Computed values

Compound & Space group & Case & Functional & Remark & Result & expt. \\
\hline
rutile GeO2 & P42/mnm & (110) surface, 15.6 Å film & PBE & - & ionization energy 7.8 eV & - \\
AuCu$_2$Sn(100) surface & Ama2, #40 & 4.3 Å film & PBEsol & - & DOS within ~0.2 eV of E$_F$ 0.403 states/eV per atom & - \\
BiSbTe$_3$ & R3m, #160 & 2D form, 3 layers & r2SCAN+rVV10 & doubtful & ionization energy 4.7 eV & - \\
ZnWO$_4$ & P2/c, #13 & vanadium substituting for W, 1 in 4 & PBE & - & calculated largest energy gap near the Fermi level 2.390 eV; calculated energy of the lowest unoccupied state relative to the highest occupied state 0.000 eV & - \\
WSTe & R3m, #160 & - & r2SCAN+D3(BJ)-ATM & - & volume 22 A^3/atom & - \\
2H-TaS$_2$ & P6$_3$/mmc, #194 & 2D form, 4 layers & PBE+D3(BJ) & - & energy of cleavage 0.5 J/m² & - \\
Ge$_4$S$_2$SeTe & Pm, #6 & - & rev-vdW-DF2 & - & lattice constant a 4.277 angstrom; lattice constant b 3.912 angstrom; c 11.39 angstrom; theoretical density 4.957 g/cc; average nearest-neighbor distance ⟨d$_{NN}$⟩ 2.533 angstrom; conventional unit-cell parameter β 99.62 ° & - \\
WSi$_2$ & - & (101)-oriented film, about 9 Å thick, with As for the outermost Si & r2SCAN & - & DOS within ~0.2 eV of E$_F$ 0.240 states/eV per atom & - \\
Al2InGa3Sb6 & Cm & (010) surface, 6.6 Å film & r2SCAN & - & ionization energy 4.9 eV & - \\
In$_3$GaTeSe$_3$ & P3m1, #156 & neutral vacant Ga site (VGa), 32-atom cell & PBE+D3(BJ) & - & mean outward NN displacement Δr around the defect -0.544 angstrom; maximum host-atom displacement 1.013 angstrom & - \\
LuNi$_2$B$_2$C & I4/mmm, #139 & - & PBE & doubtful: the average over energy may be far from the value at the Fermi level itself, and can even change the other way & DOS within ~0.4 eV of E$_F$ 0.409 states/eV per atom & - \\
Sr$_2$CuO$_4$ & - & (001)-oriented film, about 12 Å thick (on the ordered crystal's own axes), with Ba for the outermost Sr & LDA & - & work function φ 3.5 eV & - \\
Pb$_2$STe & R$\bar{3}$m, #166 & As substituting for Te (AsTe), 14.3% As & r2SCAN & doubtful & M$_{tot}$ per cell 0.267 Bohr magnetons; maximum local spin moment 0.019 Bohr magnetons & - \\
rock-salt NaBr & Fm$\bar{3}$m, #225 & Te substituting for Br (TeBr), 1 in 16 & AM05 & doubtful: it includes the strain energy of another functional's geometry & ΔE$_{sub}$ 3.4 eV & - \\
Ga$_2$AlN$_3$ & Cm, #8 & neutral Al self-interstitial ($\mathrm{Al_{i}}$), 36-atom cell & PW91 & - & M$_{tot}$ per cell 0.999 Bohr magnetons; maximum local spin moment 0.320 Bohr magnetons & - \\
corundum-type In2O3 & R-3c & (0001) surface, 9.7 Å film & HSE06@PBE & - & ionization energy 7.7 eV & In2O3 (Ia-3): ionisation energy 8.15 eV \\
TiMoSi$_2$ & Pmn2$_1$, #31 & - & PBEsol & - & DOS within ~0.2 eV of E$_F$ 0.495 states/eV per atom & - \\
AlB2-type ScB$_2$(11$\bar{2}$0) surface & P6/mmm, #191 & 6.3 Å film & PBE & doubtful: it includes the strain energy of another functional's geometry & surface energy γ 3.0 J/m² & - \\
Pt$_3$Te$_2$SSe$_3$ & - & 2D form & PBEsol & doubtful & ionization energy 5.2 eV & - \\
TiVSi2 & Immm & (100) surface, 3.4 Å film & PBEsol & - & average nearest-neighbor distance ⟨d$_{NN}$⟩ 2.494 angstrom; extent of the slab's atomic coordinates along the surface normal 1.999 angstrom; shortest nearest-neighbor distance 2.481 angstrom & - \\
InSbSeTe$_2$ & Imm2, #44 & - & PET-OMAD-S (machine-learned potential) & - & volume 28 A^3/atom & - \\
BaCuZnAs$_2$ & I$\bar{4}$m2, #119 & Ni substituting for Zn (NiZn), 20% Ni & PBE & - & lattice constant a 4.161 angstrom; average bond length at the dopant site (4 nearest neighbors) 2.348 angstrom; atomic volume change ΔΩ/Ω$_0$ -1.002 % & - \\
CdHgS2 & Pca21 & (100) surface, 10.8 Å film & LDA & - & ionization energy 6.1 eV & - \\
CdZnS$_2$(11$\bar{2}$0) surface & P3m1, #156 & 5.9 Å film & PBE & - & surface energy γ 0.3 J/m² & - \\